Simulation summary

rhombohedral lithium indium oxide LiInO2 (R-3m); SevenNet-l3i5 (machine-learned potential); formation enthalpy: -1.63 eV atom⁻¹
NbS (P-6m2), -1% biaxial strain in the (10-10) plane; HSEsol; DOS near E_F (about ±0.2 eV): 0.481 states/eV per atom; ⟨v_F⟩: 7.075 10⁵ m/s; strain energy: 3.721 meV per atom; average in-plane normal stress (+ tensile, − compressive): -4.119 GPa
rhombohedral In7PAs4Sb2 (R3m); GGA-PBEsol; formation enthalpy: -0.13 eV atom⁻¹
tetragonal K2HgSiTe4 (P4/nbm), 100% unlike-species pairs, P-42m ordering; SOGGA; hole effective mass m_h* harmonically averaged over directions: 1.059 m_0; relative energy E_rel (reference: I-42m ordering): 10.62 meV per atom
tetragonal intermetallic Nb8Mn (I4/mmm); LDA; DOS near E_F (about ±0.2 eV): 1.183 states/eV per atom
orthorhombic potassium silver hydride K3AgH4 (Imm2); GGA-PBEsol; formation enthalpy: -0.13 eV atom⁻¹
monoclinic Ba2Ag2SnSe4S (Cm); GGA-PBEsol; formation enthalpy: -0.98 eV atom⁻¹
orthorhombic intermetallic ZrWCr4 (Pmma); PET-OMat-S (machine-learned potential) (remark: without LO-TO splitting); top zone-centre optical mode: 381 cm⁻¹